We ran r²SCAN+rVV10 on the etch step (*C)3SiH + NF2(g) → (*C)3Si• + NHF2(g) (NF2• taking H) on (0001)-oriented 4H-SiC in which every outermost silicon atom carries one hydrogen atom (0.98 nm² surface cell) (remark: on the hexagonally stacked one of this polytype's two terraces) and found that its N-H distance at the transition state (a bond that the reaction forms) is 1.26 Å, its scissile Si–H bond length in the transition structure is 1.83 Å and its lower limit on the imaginary-mode frequency νi at the saddle point is 1392 1/cm. When the etch step *NH + HF(g) → F (on 1 Ga) + *NH-H (HF splitting its H-F bond) on GaN(10-10), with one F on each top Ga and one H on each top N (0.99 nm² cell) is calculated with r²SCAN+rVV10, the N-H distance at the transition state (a bond that the reaction forms) is 1.24 Å, the scissile F–H bond length in the transition structure is 1.16 Å and the lower limit on the imaginary-mode frequency νi at the saddle point is 479 1/cm.